First-principles data

a-In–Ga–Zn–O with cation ratio In:Ga:Zn = 4:2:3, Zn atom (bonded to 4 O; 3.49 Å from the defect) at interstitial H (charge +1; as a hydroxyl; nearest metals Zn at 2.5 Å, Zn at 2.5 Å, In at 2.5 Å, Ga at 2.8 Å and Ga at 2.8 Å) by r2SCAN (remark: such values missed their lab check; a learned potential made the glass) → ⁶⁷Zn quadrupolar coupling constant C_Q 23.1 MHz, quadrupole asymmetry parameter η 0.23
(Zn, Nb)-codoped w-GaN with Zn on 33.3% and Nb on 16.7% of cation sites, zero external stress, random alloy modelled by one Ga24Zn16Nb8N48 SQS by r²SCAN+rVV10 → average Bader charge of Ga 1.66 e, average Bader charge of Nb 2.35 e, average Bader charge of Zn 1.12 e, average Bader charge of N -1.59 e
the reaction CCHCHCCHC* → CCHCHC* + CHC* on Rh(111) precovered with 3.0 I per nm², 1.01 nm² cell by optB88-vdW//rev-vdW-DF2 (remark: not checked against measurements) → reaction energy at infinite separation of the adsorbed species 0.27 eV
isolated Be⁰–N⁰ atom pair, lowest state found, E(AB) − E(A) − E(B) by scalar-relativistic r²SCAN (remark: not checked against measurements) → interaction energy ΔE_int at 1.2 Å -0.152 eV, interaction energy ΔE_int at 1.3 Å -1.107 eV
cubic AlNi in Pm-3m, step along [011] on the Al-ended (100) surface, unreconstructed, one layer high, from the vicinal (3 -1 1) surface with terraces 6.1 Å wide, second lowest-energy edge termination in PBEsol at midway chemical potentials, whose least coordinated atom is Al with 6 neighbours, stoichiometric by PBEsol (remark: the same calculation in r2SCAN+rVV10 missed its lab check) → ledge formation energy per edge repeat unit 467 meV, step formation energy β per unit length 115.3 meV/Å
anatase TiO2, migration of the Mn interstitial, path: the lowest for long-range travel, charge +3 by r2SCAN (remark: the supercell may bias an open shell's anisotropy; not checked against measurements) → strain derivative of the migration barrier for biaxial strain in the (001) plane (tensile positive) 53 meV/%, min. dE_m/dε over orientations (uniaxial stress ∥ [100], tensile ε > 0) -49 meV/%, max. dE_m/dε over orientations (uniaxial stress ∥ [100], tensile ε > 0) 92 meV/%
cubic Cu in Fm-3m, Mg-Cl pair (Mg on Cu's site and Cl on Cu's site), 108-atom host supercell by RPBE on rescaled r²SCAN geometries (remark: the same calculation in r2SCAN missed its lab check on indium's pairs in Cu and Ag) → binding energy (most stable structure identified, positive for attraction and negative for repulsion) 0.223 eV
O vacancy near the amorphous HfO2/amorphous InGa3Zn2O8 interface, 2.5 Å into the a-InGa3Zn2O8 from interface 1 by TASK (remark: one site in one model; the glass itself may hold the carrier; includes a wider rearrangement of the stack; a lower structure may be missing; the same calculation in HSE06 missed its lab check) → (+2/0) charge transition level above the VBM of amorphous InGa3Zn2O8 2.03 eV